First-principles data

Q: What does ωB97M-V//ωB97X-D3(BJ) give for the gas-phase dissociative ionization e⁻ + WS3 → WS2 + S⁺ + 2 e⁻ (remark: not checked against measurements; a ground state's spin is unsure)?
A: The thermochemical threshold energy at 0 K is 14.99 eV.

Q: What does HSE06 (partly with r2SCAN force constants) + T-matrix and Boltzmann transport give for the Na_Si defect in 4H-carborundum (4H structure, k site of the Si sublattice, defect charge -3, 1e20 defects per cm³, phonon-carrier scattering excluded) (remark: the same calculation in r2SCAN missed its lab check on dopants that give free carriers; the defect's scattering is probably a little low; from a small supercell, whose images affect the defect strongly)?
A: The mean phonon-defect scattering rate from the force-constant change alone (2 THz) is 0.26 ns⁻¹, the mean phonon-defect scattering rate from the force-constant change alone (3 THz) is 1.5 ns⁻¹, the mean phonon-defect scattering rate from the force-constant change alone (4 THz) is 7.3 ns⁻¹, the mean phonon-defect scattering rate from the force-constant change alone (6 THz) is 310 ns⁻¹, the mean phonon-defect scattering rate from the force-constant change alone (8 THz) is 100 ns⁻¹ and the mean phonon-defect scattering rate from the force-constant change alone (12 THz) is 110 ns⁻¹.

Q: What does r²SCAN give for a Zn atom (bonded to 4 O; to 3 O without the defect; 3.67 Å from the defect) at an O vacancy (charge +2; the missing O was bonded to 2 In, 1 Ga and 1 Zn; nearest metals Ga at 2.2 Å, In at 2.3 Å, In at 2.6 Å, Zn at 3.7 Å and Zn at 3.7 Å) in low-density a-InGaZnO₄ (ρ = 5.53 g/cm³) (remark: such values missed their lab check; a learned potential made the glass; includes a lasting rearrangement of the glass)?
A: The quadrupole coupling C_Q of ⁶⁷Zn is -31.1 MHz and the field-gradient asymmetry η is 0.65.

Q: What does r2SCAN on HSE06 geometries give for the Co_Hf defect in monoclinic hafnium dioxide (charge +2, spin 3/2, about C1 symmetry, nucleus: O with 3 Hf at 2.06 to 2.12 Å, 5.2 Å from the atom with the most spin) (remark: a lower, rearranged state exists; the ground state is unsure; in a test radical the isotropic part was over 25% off the all-electron value)?
A: The isotropic ¹⁷O hyperfine coupling a is -6.01 MHz and the axial ¹⁷O hyperfine coupling b (A∥ = a + 2b) is -5.84 MHz.